r2SCAN meta-GGA gives Al-site W at the [001] symmetric tilt Σ5 (210) boundary in the L1₂ intermetallic Al3Sc (substitutional at an Al site 2.9 Å from the GB plane, one solute per 1.12 nm²) (remark: not checked against measurements) a segregation energy from a substitutional site in bulk Al3Sc (negative if bound) of -0.42 eV.